Computed values

crystal & symmetry & theory & D(E) averaged from about 0.2 eV below to about 0.2 eV above E_F [states/eV per atom] & degree of spin polarisation around E_F [%] & largest local magnetic moment (spin contribution) [μ_B] \\
\hline
Co4CuAg & P4/mmm & DFT (LDA) & 1.004 & -64.10 & 1.589 \\